DFT-r2SCAN predicts that ScPtAlSi (C2/m) has a reflectance (450 nm) of 51 %, a reflectance (550 nm) of 51 %, a reflectance (633 nm) of 56 % and a reflectance (650 nm) of 56 %.
DFT-r2SCAN predicts that Zr$_{6}$RuPt (I4/mmm) has a reflectance (450 nm) of 53 %, a reflectance (550 nm) of 60 %, a reflectance (633 nm) of 63 % and a reflectance (650 nm) of 63 %.
DFT-r2SCAN gives SrMgCu$_{2}$Ge$_{2}$ (P$\bar{3}$m1) a reflectance (450 nm) of 41 %, a reflectance (550 nm) of 33 %, a reflectance (633 nm) of 30 % and a reflectance (650 nm) of 35 %.
DFT-r2SCAN predicts that Ag$_{3}$Au$_{4}$Al$_{2}$ (C2/m) has a reflectance (450 nm) of 63 %, a reflectance (550 nm) of 69 %, a reflectance (633 nm) of 74 % and a reflectance (650 nm) of 75 %.
DFT-r2SCAN gives ZrSiAs (Pnma) a reflectance (450 nm) of 49 %, a reflectance (550 nm) of 47 %, a reflectance (633 nm) of 45 % and a reflectance (650 nm) of 45 %.
DFT-r2SCAN predicts that YbRhSn (P$\bar{6}$2m) has a reflectance (450 nm) of 51 %, a reflectance (550 nm) of 50 %, a reflectance (633 nm) of 56 % and a reflectance (650 nm) of 59 %.
DFT-r2SCAN predicts that CaGe$_{2}$ (P$\bar{3}$m1) has a reflectance (450 nm) of 53 %, a reflectance (550 nm) of 47 %, a reflectance (633 nm) of 45 % and a reflectance (650 nm) of 45 %.
DFT-r2SCAN predicts that MgNiSi$_{3}$ (Cmmm) has a reflectance (450 nm) of 50 %, a reflectance (550 nm) of 48 %, a reflectance (633 nm) of 49 % and a reflectance (650 nm) of 50 %.
DFT-r2SCAN predicts that CaLaNi$_{2}$Ge$_{4}$ (Amm2) has a reflectance (450 nm) of 41 %, a reflectance (550 nm) of 44 %, a reflectance (633 nm) of 45 % and a reflectance (650 nm) of 45 %.
DFT-r2SCAN gives Mg$_{5}$Pd$_{6}$Si (Cmmm) a reflectance (450 nm) of 38 %, a reflectance (550 nm) of 57 %, a reflectance (633 nm) of 70 % and a reflectance (650 nm) of 72 %.
DFT-r2SCAN gives Ag$_{6}$InSb (Pmm2) a reflectance (450 nm) of 62 %, a reflectance (550 nm) of 67 %, a reflectance (633 nm) of 69 % and a reflectance (650 nm) of 69 %.
DFT-r2SCAN gives La2NiAu (P21/m) a reflectance (450 nm) of 53 %, a reflectance (550 nm) of 53 %, a reflectance (633 nm) of 57 % and a reflectance (650 nm) of 57 %.